Relaxed structures from a DFT study of an O vacancy near the interface of La-doped HfO2/SiO2 on Si(001)

They can include metastable forms and reference structures, such as a clean host or a free molecule. Learned potentials proposed many of the starting structures, and made any amorphous part.

A reaction's end (H6Hf29La4O127Si122), relaxed in HSE06:
288
Lattice="10.8885 0 0 0 10.8885 0 -0.2157 0.2866 38.3443" pbc="T T T"
Si 7.339 1.501 0.162
Si 6.413 6.608 0.338
Si 3.548 9.472 0.301
Si 9.236 3.971 0.467
Si 4.293 4.353 0.533
Si 1.632 7.019 0.486
Si 9.927 10.033 0.533
Si 0.662 0.953 0.628
Si 5.525 2.629 1.508
Si 5.303 8.327 1.533
Si 8.002 5.514 1.707
Si 10.868 8.214 1.678
Si 2.49 0.041 1.775
Si 8.232 0.098 1.815
Si 10.737 2.784 1.826
Si 2.766 5.526 1.871
Si 4.021 1.424 2.938
Si 6.714 4.065 3.042
Si 9.426 6.883 2.997
Si 6.708 9.604 2.966
Si 1.297 4.149 3.084
Si 4.069 6.99 3.116
Si 1.246 9.546 3.176
Si 9.424 1.495 3.256
Si 5.343 0.067 4.35
Si 2.681 2.772 4.381
Si 5.387 5.509 4.388
Si 10.787 5.528 4.389
Si 8.066 8.242 4.359
Si 10.8 0.067 4.498
Si 8.031 2.828 4.53
Si 2.65 8.24 4.499
Si 3.995 4.17 5.746
Si 1.318 1.43 5.792
Si 6.661 1.417 5.791
Si 9.447 4.193 5.8
Si 1.257 6.863 5.788
Si 6.751 6.862 5.757
Si 4.018 9.626 5.788
Si 9.404 9.586 5.775
Si 8.055 0.06 7.122
Si 5.324 2.808 7.132
Si 10.809 2.805 7.119
Si 2.626 5.499 7.121
Si 5.372 8.23 7.109
Si 10.787 8.246 7.128
Si 2.661 0.075 7.162
Si 8.097 5.54 7.162
Si 9.424 1.433 8.463
Si 3.983 1.458 8.515
Si 1.27 4.155 8.488
Si 6.71 4.158 8.485
Si 3.995 6.873 8.466
Si 9.449 6.906 8.51
Si 1.272 9.597 8.497
Si 6.713 9.596 8.486
Si 5.375 0.097 9.832
Si 10.809 0.108 9.831
Si 8.042 2.765 9.839
Si 5.35 5.523 9.841
Si 10.817 5.536 9.834
Si 2.635 8.214 9.845
Si 8.073 8.257 9.849
Si 2.596 2.794 9.858
Si 9.439 4.142 11.119
Si 4.011 9.62 11.145
Si 3.973 4.145 11.179
Si 1.29 6.849 11.24
Si 6.719 6.886 11.199
Si 9.428 9.656 11.165
Si 6.675 1.44 11.271
Si 1.248 1.458 11.252
Si 8.08 5.447 12.477
Si 5.366 8.296 12.521
Si 10.789 8.292 12.482
Si 2.683 10.966 12.526
Si 8.104 0.1 12.59
Si 5.233 2.792 12.616
Si 10.739 2.859 12.576
Si 2.645 5.431 12.602
Si 9.458 6.844 13.749
Si 4.024 6.892 13.831
Si 1.277 9.651 13.831
Si 6.665 4.163 13.873
Si 6.735 9.627 13.934
Si 9.394 1.527 13.978
Si 1.264 4.076 14.039
Si 3.875 1.428 14.072
Si 0.286 0.483 15.058
Si 0.207 5.865 15.121
Si 7.899 7.931 15.083
Si 2.462 8.068 15.09
Si 5.599 5.799 15.169
Si 5.585 0.313 15.272
Si 7.731 2.639 15.298
Si 1.953 2.189 15.383
O 1.333 6.976 15.533
O 6.76 6.885 15.626
O 6.666 1.462 15.731
H 4.993 5.229 16.398
O 8.81 8.401 16.358
H 10.768 10.872 16.387
O 3.173 8.598 16.457
O 8.158 3.457 16.647
O 10.461 5.459 16.558
O 5.018 10.495 16.631
O 1.991 2.377 17.047
Si 3.755 9.799 17.353
O 2.582 10.85 17.604
Si 8.859 8.333 17.956
Si 10.471 5.657 18.142
Si 8.079 3.977 18.175
Si 1.87 1.261 18.255
O 7.165 5.308 18.37
O 9.823 7.123 18.547
O 7.389 7.985 18.515
O 9.409 9.747 18.452
O 0.321 0.842 18.56
O 9.559 4.433 18.674
O 1.043 5.667 18.811
O 4.232 9.214 18.778
O 7.482 2.772 19.05
O 5.127 6.777 19.062
Si 6.733 6.647 19.177
Si 10.288 10.709 19.418
O 2.544 1.663 19.662
Si 4.227 7.922 19.763
O 5.687 0.964 19.947
O 3.223 4.755 19.998
O 2.752 7.303 20.045
Si 2.046 5.83 20.074
O 0.34 9.637 20.238
Si 6.522 2.296 20.259
O 9.351 0.608 20.431
O 5.567 3.589 20.587
O 7.174 6.667 20.736
O 5.078 8.522 21.038
O 2.867 9.977 20.971
Si 4.076 4.064 21.241
Hf 4.742 10.667 21.218
O 0.66 3.135 21.27
O 1.085 5.694 21.414
O 9.511 5.017 21.54
La 9.952 7.425 21.491
Si 1.377 9.841 21.505
Hf 2.21 1.979 21.613
O 7.422 2.133 21.611
O 8.472 9.198 21.623
Si 0.063 4.438 21.961
Hf 8.338 0.31 22.098
O 4.706 5.318 22.141
O 1.04 0.359 22.262
La 7.256 4.661 22.307
Hf 6.799 8.304 22.31
O 1.009 8.621 22.448
O 6.339 10.403 22.424
O 3.916 1.051 22.47
O 7.882 6.806 23.087
O 9.579 0.598 23.545
O 0.001 4.168 23.547
H 3.086 4.227 23.729
O 2.698 7.013 23.707
O 1.981 2.098 23.834
O 10.247 7.372 23.753
O 5.396 8.02 23.845
Hf 4.465 6.301 23.895
O 5.581 2.42 24.154
O 7.632 9.08 24.337
Hf 0.48 0.831 24.388
O 6.238 5.08 24.372
H 3.142 4.355 24.471
Hf 1.141 7.92 24.465
Hf 3.84 1.607 24.559
Hf 8.672 7.424 24.941
O 1.329 9.98 24.979
O 4.245 10.592 24.997
Hf 5.954 9.589 25.318
O 0.865 6.02 25.407
Hf -0.134 4.29 25.509
O 9.041 5.464 25.608
O 10.5 2.126 25.728
Hf 6.107 3.595 25.691
O 4.19 5.9 25.86
O 9.874 8.417 26.232
O 7.795 2.832 26.29
O 2.21 7.96 26.326
O 2.376 1.007 26.379
O 4.356 2.748 26.351
O 4.811 8.603 26.631
Hf 2.87 9.855 26.562
O 6.71 10.788 26.706
O 1.546 4.032 26.82
Hf 2.33 5.973 26.798
O 7.443 7.404 26.807
O 6.399 4.991 27.29
Hf 9.23 1.943 27.401
Hf 5.427 6.787 27.353
O 9.893 4.053 27.54
Hf 8.355 5.458 27.562
O 9.728 10.879 27.777
Hf 3.331 1.978 27.91
Hf 9.045 8.794 27.981
O 4.128 10.844 28.013
O 3.821 5.918 28.297
O 1.097 6.134 28.422
O 1.741 9.641 28.395
Hf 6.223 0.297 28.581
O 9.258 6.822 28.709
O -0.059 2.098 28.773
Hf 0.722 4.031 28.79
O 7.651 1.787 28.928
O 5.083 2.074 29.135
O 7.468 9.573 29.087
O 2.559 3.378 29.189
O 5.797 7.187 29.309
Hf 0.36 11.034 29.264
O 8.053 4.65 29.446
O 10.367 9.131 29.509
O 2.293 0.918 29.58
Hf 1.149 7.733 29.715
O 3.207 8.005 29.805
Hf 3.284 10.028 29.964
Hf 6.731 3.283 30.155
Hf 4.138 6.151 30.242
O 5.297 10.172 30.186
O 5.131 4.417 30.528
O -0.015 4.616 30.649
Hf 6.483 8.575 30.651
Hf 9.119 5.873 30.827
O 2.196 5.777 30.866
O 8.12 7.574 30.945
O -0.14 7.13 31.051
O -0.1 0.537 31.238
La 3.601 2.342 31.201
O 1.508 9.291 31.166
O 6.138 2.017 31.683
O 1.199 2.889 31.785
Si 1.352 4.669 31.809
O 5.104 7.41 31.761
O 7.886 4.276 31.861
O 3.37 10.896 31.86
La 9.759 8.921 32.033
Si 0.061 1.799 32.242
O 9.461 2.364 32.352
O 7.28 9.562 32.492
O 2.958 4.294 32.565
O 9.295 6.562 32.962
Si 8.49 3.41 33.098
Hf 2.297 9.717 33.058
O 0.661 5.209 33.158
Si 6.051 1.97 33.303
Si 4.624 7.435 33.325
O 3.102 7.952 33.355
O 4.832 3.032 33.633
O 0.531 1.331 33.74
O 5.805 0.457 33.815
Si 3.981 4.445 33.806
O 4.778 5.869 33.78
O 7.388 2.582 33.94
Si 10.167 5.614 33.899
O 0.308 9.726 33.873
Si 6.495 9.849 33.888
O 5.502 8.564 34.1
O 9.316 4.257 34.172
O 3.052 10.679 34.623
Si 0.05 11.063 34.8
O 3.26 4.421 35.219
O 7.392 9.871 35.249
O 9.428 0.498 35.282
O 10.547 6.194 35.349
Si 2.617 0.391 36.031
O 2.736 2.006 36.069
O 1.002 10.969 36.103
Si 2.502 3.569 36.346
Si 8.244 10.803 36.264
O 0.961 4.067 36.36
Si 0.099 5.409 36.687
O 7.257 0.974 37.044
O 3.476 10.616 37.246
H 6.828 7.417 37.444
O 9.034 9.952 37.4
O 9.685 4.979 37.519
O 0.946 6.479 37.523
H 0.779 1.785 37.648
O 3.165 3.93 37.749
O 8.007 3.122 38.214
O 5.086 5.757 38.219
O 2.405 8.471 38.254

A reaction's end (H6Hf29La4O127Si122), relaxed in HSE06:
288
Lattice="10.8885 0 0 0 10.8885 0 -0.2157 0.2866 38.3443" pbc="T T T"
Si 7.34 1.506 0.158
Si 6.409 6.615 0.335
Si 3.545 9.48 0.299
Si 9.235 3.978 0.464
Si 4.289 4.359 0.533
Si 1.627 7.025 0.476
Si 9.928 10.042 0.534
Si 0.662 0.961 0.628
Si 5.524 2.635 1.506
Si 5.3 8.335 1.531
Si 8.001 5.521 1.704
Si 10.868 8.221 1.677
Si 2.488 0.048 1.777
Si 8.231 0.105 1.815
Si 10.735 2.791 1.825
Si 2.761 5.535 1.867
Si 4.019 1.432 2.937
Si 6.712 4.073 3.039
Si 9.424 6.891 2.994
Si 6.706 9.612 2.965
Si 1.295 4.158 3.082
Si 4.065 6.999 3.113
Si 1.243 9.553 3.177
Si 9.422 1.504 3.256
Si 5.342 0.075 4.349
Si 2.679 2.782 4.379
Si 5.384 5.518 4.385
Si 10.786 5.537 4.387
Si 8.064 8.25 4.356
Si 10.798 0.075 4.498
Si 8.03 2.837 4.529
Si 2.649 8.249 4.499
Si 3.993 4.178 5.744
Si 1.317 1.439 5.791
Si 6.66 1.425 5.79
Si 9.446 4.202 5.798
Si 1.255 6.871 5.787
Si 6.75 6.87 5.754
Si 4.017 9.634 5.788
Si 9.402 9.595 5.774
Si 8.054 0.069 7.121
Si 5.322 2.818 7.131
Si 10.809 2.815 7.117
Si 2.625 5.508 7.12
Si 5.372 8.239 7.108
Si 10.786 8.255 7.126
Si 2.66 0.085 7.161
Si 8.097 5.549 7.159
Si 9.424 1.443 8.461
Si 3.983 1.467 8.515
Si 1.27 4.165 8.488
Si 6.709 4.167 8.483
Si 3.994 6.882 8.465
Si 9.448 6.915 8.509
Si 1.272 9.606 8.494
Si 6.712 9.605 8.486
Si 5.373 0.107 9.832
Si 10.81 0.119 9.828
Si 8.041 2.774 9.836
Si 5.35 5.532 9.839
Si 10.817 5.546 9.833
Si 2.635 8.225 9.844
Si 8.073 8.266 9.848
Si 2.597 2.804 9.859
Si 9.438 4.151 11.115
Si 4.01 9.631 11.148
Si 3.976 4.155 11.18
Si 1.292 6.86 11.238
Si 6.717 6.896 11.198
Si 9.429 9.667 11.16
Si 1.249 1.467 11.252
Si 6.675 1.45 11.271
Si 8.079 5.455 12.473
Si 5.366 8.307 12.522
Si 10.793 8.307 12.477
Si 2.683 10.977 12.532
Si 8.104 0.109 12.586
Si 5.234 2.801 12.619
Si 10.738 2.867 12.571
Si 2.65 5.444 12.601
Si 9.457 6.859 13.735
Si 4.027 6.903 13.836
Si 1.277 9.661 13.838
Si 6.669 4.172 13.877
Si 6.736 9.639 13.934
Si 9.396 1.532 13.973
Si 1.266 4.085 14.028
Si 3.876 1.439 14.081
Si 0.285 0.495 15.063
Si 0.209 5.878 15.097
Si 7.904 7.942 15.077
Si 2.463 8.078 15.096
Si 5.607 5.81 15.171
Si 5.589 0.323 15.279
Si 7.739 2.643 15.295
Si 1.946 2.202 15.382
O 1.334 6.983 15.532
O 6.769 6.895 15.629
O 6.669 1.473 15.742
O 8.819 8.416 16.349
H 5.003 5.244 16.403
H 10.773 10.905 16.403
O 10.448 5.471 16.529
O 3.164 8.607 16.474
O 8.191 3.459 16.641
O 5.024 10.495 16.638
O 1.96 2.393 17.046
Si 3.751 9.817 17.356
O 2.592 10.88 17.608
Si 8.879 8.346 17.946
Si 10.496 5.681 18.107
Si 8.133 3.978 18.167
Si 1.886 1.294 18.273
O 7.193 5.289 18.378
O 9.412 9.769 18.438
O 9.852 7.14 18.527
O 7.417 7.98 18.514
O 0.355 0.834 18.64
O 9.605 4.454 18.669
O 1.086 5.691 18.742
O 4.209 9.234 18.8
O 7.581 2.756 19.049
O 5.178 6.772 19.069
Si 6.792 6.637 19.189
Si 10.296 10.68 19.445
O 2.6 1.74 19.637
Si 4.263 7.912 19.744
O 5.836 0.867 19.883
O 3.255 4.766 19.901
Si 2.056 5.839 20.022
O 2.785 7.302 20.028
Si 6.621 2.223 20.224
O 0.339 9.549 20.214
O 9.37 0.542 20.496
O 5.572 3.471 20.485
O 7.241 6.641 20.739
Si 4.27 4.255 21.037
O 5.046 8.544 21.035
O 2.794 10.262 21.037
Hf 4.804 10.681 21.17
O 0.758 3.044 21.314
O 1.127 5.628 21.352
La 9.906 7.356 21.544
Si 1.334 9.761 21.504
Hf 2.124 1.658 21.627
O 7.448 2.091 21.611
O 9.583 4.919 21.581
O 8.443 9.159 21.689
H 3.405 3.424 21.895
Si 0.16 4.364 21.977
O 4.896 5.394 21.982
Hf 8.347 0.252 22.176
O 0.841 0.232 22.27
O 4.071 1.263 22.303
La 7.367 4.587 22.394
Hf 6.753 8.235 22.386
O 1.16 8.466 22.373
O 6.285 10.378 22.473
O 7.935 6.768 23.093
O 9.55 0.56 23.641
O 0.134 4.167 23.569
O 2.657 6.731 23.698
O 2.003 1.906 23.778
O 10.254 7.48 23.778
O 5.319 7.889 23.824
Hf 4.443 6.077 23.91
H 3.87 3.933 24.119
O 5.915 2.291 24.227
O 7.536 9.023 24.335
Hf 4.024 1.815 24.381
O 6.317 5.038 24.377
Hf 1.211 7.839 24.442
Hf 0.474 0.791 24.507
O 1.331 9.905 24.933
Hf 8.67 7.437 24.991
O 4.136 10.733 24.983
Hf 5.848 9.676 25.25
Hf -0.108 4.292 25.533
O 0.81 6.06 25.484
O 9.054 5.461 25.577
O 10.446 2.147 25.74
Hf 6.084 3.614 25.75
O 4.245 5.89 25.898
O 4.355 2.601 26.316
O 2.271 7.941 26.281
O 9.814 8.464 26.269
O 7.81 3.051 26.479
O 2.024 0.912 26.62
O 4.828 8.65 26.591
Hf 2.801 9.878 26.554
O 6.64 10.837 26.632
O 1.588 4.015 26.809
Hf 2.368 5.945 26.79
O 7.459 7.333 26.833
O 6.329 5.006 27.337
Hf 5.437 6.841 27.363
Hf 9.241 1.97 27.47
O 9.96 4.08 27.546
Hf 8.316 5.367 27.527
O 9.715 10.896 27.789
Hf 3.238 1.942 27.882
Hf 9.019 8.731 28.037
O 4.079 10.845 27.984
O 3.816 5.963 28.31
O 1.126 6.136 28.414
O 1.735 9.563 28.431
Hf 6.18 0.298 28.531
O 9.245 6.744 28.703
O -0.081 2.121 28.818
Hf 0.733 4.062 28.816
O 7.629 1.743 28.931
O 7.424 9.564 29.031
O 5.059 2.058 29.127
O 2.557 3.363 29.181
Hf 0.356 11.025 29.228
O 5.795 7.199 29.326
O 8.056 4.583 29.426
O 10.361 9.121 29.519
O 2.281 0.9 29.598
Hf 1.168 7.723 29.723
O 3.219 7.998 29.87
Hf 3.276 10.018 29.974
Hf 6.709 3.25 30.142
O 5.285 10.175 30.157
Hf 4.153 6.146 30.253
O 5.122 4.402 30.529
O -0.028 4.61 30.661
Hf 6.481 8.594 30.658
Hf 9.105 5.866 30.787
O 2.2 5.739 30.856
O 8.133 7.599 30.902
O -0.146 7.109 31.03
O -0.101 0.525 31.212
La 3.599 2.334 31.185
O 1.493 9.26 31.205
O 6.122 2.001 31.684
O 1.196 2.883 31.78
O 7.871 4.273 31.847
Si 1.351 4.656 31.819
O 5.131 7.405 31.775
O 3.374 10.874 31.868
La 9.785 8.906 32.027
Si 0.054 1.786 32.218
O 9.456 2.358 32.327
O 7.275 9.56 32.492
O 2.954 4.28 32.581
O 9.286 6.562 32.942
Si 8.486 3.406 33.075
Hf 2.304 9.697 33.069
O 0.664 5.216 33.162
Si 6.049 1.961 33.304
Si 4.642 7.425 33.335
O 3.118 7.936 33.369
O 4.835 3.022 33.648
O 0.52 1.32 33.72
O 5.806 0.45 33.826
Si 3.987 4.436 33.812
O 4.793 5.855 33.78
O 7.394 2.572 33.926
Si 10.156 5.614 33.881
O 0.313 9.715 33.888
Si 6.498 9.844 33.894
O 9.314 4.252 34.15
O 5.514 8.554 34.117
O 3.055 10.68 34.63
Si 0.051 11.063 34.794
O 3.273 4.429 35.23
O 9.43 0.502 35.284
O 10.526 6.194 35.338
O 7.399 9.869 35.254
Si 2.616 0.401 36.029
O 2.736 2.016 36.071
O 1 10.986 36.102
Si 2.501 3.578 36.346
Si 8.248 10.806 36.262
O 0.96 4.078 36.355
Si 0.092 5.417 36.674
O 7.26 0.978 37.045
O 3.472 10.629 37.252
H 6.824 7.424 37.441
O 9.035 9.957 37.404
O 9.685 4.985 37.519
O 0.935 6.493 37.511
H 0.78 1.794 37.649
O 3.152 3.936 37.758
O 8.004 3.13 38.217
O 5.082 5.763 38.221
O 2.404 8.478 38.253

A reaction's end (H4Hf29La4O127Si122), relaxed in HSE06:
286
Lattice="10.8885 0 0 0 10.8885 0 -0.2157 0.2866 38.3443" pbc="T T T"
Si 7.343 1.497 0.161
Si 6.416 6.602 0.337
Si 3.551 9.467 0.297
Si 9.24 3.966 0.466
Si 4.297 4.347 0.533
Si 1.636 7.014 0.485
Si 9.93 10.029 0.53
Si 0.667 0.948 0.626
Si 5.53 2.625 1.51
Si 5.307 8.323 1.531
Si 8.007 5.509 1.706
Si 10.872 8.21 1.677
Si 2.495 0.037 1.774
Si 8.237 0.094 1.814
Si 10.742 2.779 1.825
Si 2.771 5.522 1.871
Si 4.026 1.419 2.939
Si 6.72 4.061 3.043
Si 9.43 6.879 2.997
Si 6.713 9.6 2.966
Si 1.302 4.145 3.084
Si 4.074 6.986 3.116
Si 1.251 9.542 3.175
Si 9.429 1.491 3.256
Si 5.349 0.063 4.351
Si 2.687 2.769 4.383
Si 5.393 5.506 4.389
Si 10.793 5.525 4.389
Si 8.071 8.239 4.359
Si 10.807 0.063 4.499
Si 8.038 2.825 4.531
Si 2.656 8.237 4.499
Si 4.001 4.167 5.747
Si 1.324 1.427 5.794
Si 6.668 1.414 5.792
Si 9.453 4.19 5.802
Si 1.263 6.86 5.789
Si 6.757 6.859 5.758
Si 4.024 9.622 5.789
Si 9.41 9.584 5.776
Si 8.062 0.058 7.124
Si 5.331 2.806 7.134
Si 10.816 2.802 7.121
Si 2.633 5.497 7.123
Si 5.379 8.228 7.111
Si 10.794 8.244 7.129
Si 2.668 0.072 7.164
Si 8.104 5.537 7.163
Si 9.431 1.431 8.466
Si 3.99 1.456 8.517
Si 1.277 4.154 8.49
Si 6.717 4.156 8.487
Si 4.001 6.871 8.469
Si 9.456 6.904 8.512
Si 1.279 9.594 8.499
Si 6.72 9.595 8.488
Si 5.383 0.096 9.834
Si 10.816 0.106 9.833
Si 8.05 2.764 9.842
Si 5.358 5.521 9.844
Si 10.824 5.534 9.837
Si 2.642 8.213 9.848
Si 2.604 2.793 9.86
Si 8.08 8.255 9.851
Si 9.447 4.142 11.123
Si 4.02 9.619 11.149
Si 3.982 4.144 11.182
Si 1.298 6.848 11.243
Si 6.727 6.885 11.202
Si 9.435 9.654 11.167
Si 6.683 1.439 11.275
Si 1.256 1.457 11.254
Si 8.088 5.447 12.482
Si 5.376 8.295 12.524
Si 10.796 8.291 12.485
Si 2.691 10.966 12.528
Si 8.114 0.099 12.594
Si 5.242 2.792 12.62
Si 10.748 2.858 12.579
Si 2.655 5.43 12.606
Si 9.466 6.844 13.757
Si 4.033 6.892 13.834
Si 1.284 9.651 13.832
Si 6.674 4.164 13.879
Si 6.746 9.626 13.938
Si 9.403 1.527 13.982
Si 1.273 4.074 14.041
Si 3.883 1.428 14.076
Si 0.295 0.482 15.062
Si 0.218 5.864 15.125
Si 7.909 7.931 15.093
Si 2.47 8.069 15.09
Si 5.608 5.8 15.175
Si 5.595 0.314 15.273
Si 7.741 2.639 15.304
Si 1.961 2.188 15.388
O 1.342 6.976 15.534
O 6.769 6.886 15.635
O 6.675 1.462 15.733
H 5 5.231 16.403
O 8.819 8.401 16.37
H 10.776 10.869 16.39
O 3.179 8.603 16.456
O 10.477 5.456 16.564
O 5.027 10.497 16.631
O 8.167 3.453 16.656
O 1.997 2.378 17.052
Si 3.764 9.802 17.352
O 2.594 10.855 17.609
Si 8.873 8.327 17.968
Si 10.49 5.652 18.148
Si 8.092 3.975 18.184
Si 1.878 1.263 18.261
O 7.176 5.305 18.377
O 7.406 7.979 18.53
O 9.425 9.739 18.471
O 0.331 0.837 18.564
O 9.843 7.119 18.553
O 9.574 4.43 18.678
O 1.063 5.658 18.815
O 4.242 9.214 18.774
O 7.497 2.774 19.065
O 5.133 6.779 19.059
Si 6.738 6.641 19.185
Si 10.302 10.709 19.431
O 2.546 1.667 19.669
Si 4.236 7.925 19.761
O 5.697 0.974 19.957
O 3.243 4.763 20.029
O 2.761 7.306 20.049
Si 2.06 5.83 20.084
Si 6.538 2.301 20.275
O 0.351 9.645 20.265
O 9.367 0.615 20.44
O 5.586 3.595 20.609
O 7.165 6.66 20.747
O 5.091 8.527 21.033
O 2.884 9.976 20.965
Hf 4.755 10.671 21.222
O 0.663 3.137 21.276
Si 4.084 4.042 21.266
O 1.085 5.697 21.415
O 9.513 5.025 21.529
La 9.965 7.429 21.491
Si 1.403 9.84 21.522
Hf 2.221 1.995 21.619
O 7.439 2.131 21.627
O 8.483 9.203 21.62
Si 0.061 4.443 21.958
Hf 8.36 0.31 22.109
O 4.706 5.275 22.197
O 1.082 0.355 22.295
La 7.267 4.658 22.332
Hf 6.81 8.308 22.306
O 6.354 10.41 22.429
O 3.919 1.04 22.48
O 1.054 8.605 22.454
O 7.901 6.816 23.077
O -0.023 4.174 23.543
O 9.613 0.588 23.551
O 2.686 6.918 23.734
O 2 2.15 23.848
O 10.253 7.381 23.752
O 5.381 8.037 23.827
Hf 4.49 6.303 23.908
O 5.523 2.554 24.104
O 7.63 9.073 24.336
Hf 0.51 0.836 24.402
O 6.293 5.147 24.405
Hf 3.848 1.633 24.546
Hf 1.152 7.9 24.463
Hf 8.674 7.418 24.94
O 1.344 9.964 24.974
O 4.264 10.617 25.008
Hf 5.955 9.585 25.317
O 0.835 6.019 25.426
Hf 10.743 4.282 25.504
O 9.033 5.462 25.611
O 10.49 2.123 25.724
Hf 6.091 3.639 25.699
O 4.2 5.799 25.845
O 9.871 8.418 26.23
O 7.765 2.814 26.261
O 2.232 7.938 26.315
O 2.348 0.999 26.375
O 4.375 2.714 26.359
O 4.806 8.575 26.605
Hf 2.866 9.847 26.55
O 6.72 10.763 26.717
O 1.537 4.011 26.81
Hf 2.334 5.939 26.774
O 7.443 7.406 26.814
O 6.408 4.988 27.318
Hf 9.208 1.942 27.385
Hf 5.426 6.776 27.352
O 9.878 4.045 27.535
Hf 8.364 5.471 27.57
O 9.714 10.879 27.765
Hf 3.319 1.964 27.901
Hf 9.032 8.803 27.971
O 4.121 10.831 28.002
O 3.819 5.915 28.284
O 1.105 6.116 28.41
O 1.73 9.633 28.378
Hf 6.213 0.295 28.583
O 9.272 6.832 28.706
O -0.074 2.093 28.763
Hf 0.716 4.022 28.784
O 7.639 1.793 28.918
O 5.069 2.061 29.14
O 7.467 9.581 29.102
O 2.552 3.368 29.178
Hf 0.35 11.035 29.25
O 5.792 7.191 29.298
O 8.059 4.655 29.451
O 10.358 9.136 29.5
O 2.284 0.907 29.571
Hf 1.133 7.73 29.686
O 3.192 7.995 29.787
Hf 3.271 10.017 29.956
Hf 6.729 3.287 30.152
Hf 4.129 6.149 30.232
O 5.284 10.163 30.181
O 5.128 4.418 30.519
O -0.016 4.609 30.644
Hf 6.48 8.573 30.65
Hf 9.123 5.868 30.833
O 2.201 5.754 30.863
O 8.116 7.565 30.942
O -0.137 7.128 31.04
O -0.107 0.53 31.227
La 3.6 2.333 31.193
O 1.504 9.281 31.154
O 6.139 2.014 31.677
O 1.196 2.877 31.774
Si 1.351 4.654 31.805
O 5.094 7.407 31.751
O 7.882 4.27 31.862
O 3.362 10.89 31.852
La 9.761 8.921 32.017
Si 0.058 1.79 32.233
O 9.46 2.361 32.346
O 7.279 9.557 32.488
O 2.952 4.274 32.571
O 9.3 6.555 32.958
Hf 2.292 9.709 33.05
Si 8.489 3.403 33.096
O 0.659 5.196 33.154
Si 6.051 1.963 33.297
Si 4.619 7.429 33.318
O 3.097 7.946 33.35
O 4.835 3.025 33.63
O 0.528 1.322 33.731
O 5.802 0.449 33.807
Si 3.981 4.435 33.804
O 4.775 5.862 33.768
O 7.39 2.57 33.937
Si 10.168 5.606 33.897
O 0.303 9.718 33.865
Si 6.492 9.843 33.884
O 5.5 8.556 34.092
O 9.313 4.251 34.171
O 3.048 10.67 34.616
Si 0.047 11.056 34.793
O 3.273 4.415 35.224
O 7.387 9.867 35.248
O 9.425 0.49 35.276
O 10.55 6.186 35.346
Si 2.616 0.384 36.024
O 2.737 1.999 36.062
O 1 10.964 36.095
Si 2.508 3.562 36.345
Si 8.242 10.797 36.262
O 0.967 4.063 36.358
Si 0.105 5.403 36.685
O 7.258 0.969 37.043
O 3.474 10.609 37.24
H 6.83 7.411 37.442
O 9.035 9.947 37.397
O 9.691 4.972 37.518
O 0.949 6.474 37.522
H 0.786 1.777 37.647
O 3.169 3.918 37.752
O 8.012 3.117 38.214
O 5.089 5.751 38.219
O 2.409 8.465 38.253
